First-principles data

Task: estimate the HSE result for hydrogen interstitial defect in a-In-Ge-O, In/Ge = 5/1 (Fermi level at the conduction band edge, relative to ½H2) (remark: a learned potential made the glass; not checked against measurements; some of its traps are shallow in r2SCAN, and may ionise in a larger cell).
Answer: standard deviation over sites of the formation energy (charge -1) 0.39 eV

Q: What does transition-state theory on PBEsol with r²SCAN+rVV10's prefactor give for the Ta monomer at an A step (square microfacet) on Os(0001) (remark: the same calculation in r2SCAN+rVV10 missed its lab check on barriers)?
A: The rate per path of hopping along the step's foot (25 °C) is 7.2e-09 s⁻¹, the rate per path of hopping along the step's foot (100 °C) is 0.00010 s⁻¹, the rate per path of hopping along the step's foot (250 °C) is 5.5 s⁻¹ and the rate per path of hopping along the step's foot (400 °C) is 2300 s⁻¹.